Calculations on an uncharged 180° domain wall in an SnS-type monolayer of Ge2SSe (Ge and S above, Ge and Se below) (started on a row with a lower metal, two walls per 6 cells) with r2SCAN+rVV10 (remark: not checked against measurements; the wall may be at a saddle, and functionals differ widely) yield a σDW (negative if stripe domains are more stable) of 193.74 meV/Å and a ratio of the peak polar displacement between domain walls to that of the monodomain layer of 1.04. With GGA-PBEsol, we obtain for an uncharged 180° domain wall in an SnS-type monolayer of Sn2SeTe (Sn and Se above, Sn and Te below) (started on a row with a lower metal, two walls per 10 cells) (remark: not checked against measurements; the wall may be at a saddle, and functionals differ widely) a σDW (negative if stripe domains are more stable) of 9.66 meV/Å, a DW thickness via the steepest gradient between neighbouring rows of 11.3 Å and a ratio of the peak polar displacement between domain walls to that of the monodomain layer of 0.92. With r2SCAN+rVV10, we obtain for an uncharged 180° domain wall in an SnS-type monolayer of Sn2SSe (Sn and S above, Sn and Se below) (started on a row with a lower metal, two walls per 6 cells) (remark: not checked against measurements; the wall may be at a saddle, and functionals differ widely) a σDW (negative if stripe domains are more stable) of 54.94 meV/Å and a ratio of the peak polar displacement between domain walls to that of the monodomain layer of 0.98. Calculations on an uncharged 180° domain wall in an SnS-type monolayer of PbSnSe2 (Sn and Se above, Pb and Se below) (started between two rows, two walls per 10 cells) with r2SCAN+rVV10 (remark: not checked against measurements; the wall may be at a saddle, and functionals differ widely) yield a σDW (negative if stripe domains are more stable) of 15.23 meV/Å, a DW thickness via the steepest gradient between neighbouring rows of 9.3 Å and a ratio of the peak polar displacement between domain walls to that of the monodomain layer of 0.96.